Calculated properties

## NiBi3 (Pnma), r2SCAN structure, axes b < a < c
LAK results
remark: without dispersion, so weakly bound layers or chains may lie too far apart
G/A (ballistic) across (111): 0.408 ×10¹⁵ S/m²

## Ca2MgPt2 (Immm), r2SCAN structure, axes a < b < c
r2SCAN with spin–orbit coupling results
G/A (ballistic) across (001): 0.361 ×10¹⁵ S/m²
G/A (ballistic) across (100): 0.494 ×10¹⁵ S/m²
G/A (ballistic) across (010): 0.516 ×10¹⁵ S/m²
G/A (ballistic) across (110): 0.511 ×10¹⁵ S/m²
G/A (ballistic) across (101): 0.496 ×10¹⁵ S/m²
G/A (ballistic) across (011): 0.487 ×10¹⁵ S/m²

## Li2Tl intermetallic (Cmcm, orthorhombic), r2SCAN structure, axes a < c < b
HSE06 results
G/A (ballistic) across (111): 0.537 ×10¹⁵ S/m²

## Ni2TaTeSe (Pnma, orthorhombic), r2SCAN structure, axes b < a < c
r2SCAN with spin–orbit coupling results
remark: without dispersion, so weakly bound layers or chains may lie too far apart
G/A (ballistic) across (111): 0.401 ×10¹⁵ S/m²

## 4H-Ag (P63/mmc), r2SCAN structure
r2SCAN results
G/A (ballistic) across (0001): 0.850 ×10¹⁵ S/m²
G/A (ballistic) across (10-10): 0.856 ×10¹⁵ S/m²
G/A (ballistic) across (11-20): 0.912 ×10¹⁵ S/m²
G/A (ballistic) across (10-11): 0.860 ×10¹⁵ S/m²

## La2Rh3Si5 (lanthanum rhodium silicide) (Ibam, orthorhombic), r2SCAN structure, axes c < a < b
r2SCAN with spin–orbit coupling results
G/A (ballistic) across (111): 0.310 ×10¹⁵ S/m²

## Lu2Au intermetallic (Pnma, orthorhombic), r2SCAN structure, axes b < a < c
HSE06 results
G/A (ballistic) across (001): 0.178 ×10¹⁵ S/m²
G/A (ballistic) across (100): 0.155 ×10¹⁵ S/m²
G/A (ballistic) across (010): 0.251 ×10¹⁵ S/m²
G/A (ballistic) across (110): 0.229 ×10¹⁵ S/m²
G/A (ballistic) across (101): 0.171 ×10¹⁵ S/m²
G/A (ballistic) across (011): 0.240 ×10¹⁵ S/m²

## Pd13Tl9 (P-3m1), r2SCAN structure
r2SCAN with spin–orbit coupling results
G/A (ballistic) across (0001): 0.269 ×10¹⁵ S/m²
G/A (ballistic) across (10-10): 0.273 ×10¹⁵ S/m²
G/A (ballistic) across (11-20): 0.269 ×10¹⁵ S/m²
G/A (ballistic) across (10-11): 0.277 ×10¹⁵ S/m²

## CaRhSn2 (Cmcm), r2SCAN structure, axes a < c < b
LAK results
G/A (ballistic) across (001): 0.355 ×10¹⁵ S/m²
G/A (ballistic) across (100): 0.438 ×10¹⁵ S/m²
G/A (ballistic) across (010): 0.296 ×10¹⁵ S/m²
G/A (ballistic) across (110): 0.425 ×10¹⁵ S/m²
G/A (ballistic) across (101): 0.424 ×10¹⁵ S/m²
G/A (ballistic) across (011): 0.355 ×10¹⁵ S/m²

## L12 NbRu3 (Pm-3m), r2SCAN structure
r2SCAN with spin–orbit coupling results
G/A (ballistic) across (001): 1.51 ×10¹⁵ S/m²
G/A (ballistic) across (110): 1.51 ×10¹⁵ S/m²
G/A (ballistic) across (111): 1.53 ×10¹⁵ S/m²

## LuB2C (Pbam, orthorhombic), r2SCAN structure, axes c < a < b
r2SCAN results
G/A (ballistic) across (111): 0.459 ×10¹⁵ S/m²

## BaSn intermetallic (Cmcm, orthorhombic), r2SCAN structure, axes c < a < b
LAK results
G/A (ballistic) across (111): 0.0849 ×10¹⁵ S/m²

## CaPtGe (calcium platinum germanide) (Pnma, orthorhombic), r2SCAN structure, axes b < a < c
r2SCAN results
G/A (ballistic) across (111): 0.458 ×10¹⁵ S/m²

## CaF2-type nickel disilicide
TASK results
remark: not checked against measurements
G/A (ballistic) across (001): 0.455 ×10¹⁵ S/m²
G/A (ballistic) across (110): 0.483 ×10¹⁵ S/m²
G/A (ballistic) across (111): 0.513 ×10¹⁵ S/m²
orientation-averaged ballistic conductance per unit area: 0.487 ×10¹⁵ S/m²

## BaNi2Si2 (barium nickel silicide) (Cmcm, orthorhombic), r2SCAN structure, axes b < a < c
r2SCAN with spin–orbit coupling results
G/A (ballistic) across (001): 0.274 ×10¹⁵ S/m²
G/A (ballistic) across (100): 0.271 ×10¹⁵ S/m²
G/A (ballistic) across (010): 0.291 ×10¹⁵ S/m²
G/A (ballistic) across (110): 0.285 ×10¹⁵ S/m²
G/A (ballistic) across (101): 0.293 ×10¹⁵ S/m²
G/A (ballistic) across (011): 0.318 ×10¹⁵ S/m²

## Lu5Ge3C (P63/mcm, hexagonal), r2SCAN structure
r2SCAN with spin–orbit coupling results
G/A (ballistic) across (0001): 0.406 ×10¹⁵ S/m²
G/A (ballistic) across (10-10): 0.172 ×10¹⁵ S/m²
G/A (ballistic) across (11-20): 0.171 ×10¹⁵ S/m²
G/A (ballistic) across (10-11): 0.330 ×10¹⁵ S/m²